{"formula": "clean (111) facet of Cu", "case": "reaction Ru(tmm)(CO)3 → Ru(tmm)(CO)2* + CO* (Ru(tmm)(CO)3 = tricarbonyl(trimethylenemethane)ruthenium) at a full inhibitor layer of p-toluidine (bound by toluidine → C7H8N* + ½ H2; 4.0 per nm²), less one molecule per cell,, 1.48 nm² cell, gas at 10 Pa", "xc": "transition-state theory on optB88-vdW//r²SCAN+rVV10", "remark": "not checked against measurements; from a constrained structure, not a true saddle; the inhibitors move aside, over an unknown barrier; the product can fall back, so it assumes a further step that takes 1 s; the top may be a constrained point on the way into the layer; with estimated vibrations", "log10 of the net rate per site in s⁻¹ at 150 °C, ignoring competing reactions": -5.9, "log10 of the net rate per site in s⁻¹ at 250 °C, ignoring competing reactions": -7.3, "log10 of the net rate per site in s⁻¹ at 350 °C, ignoring competing reactions": -8.2}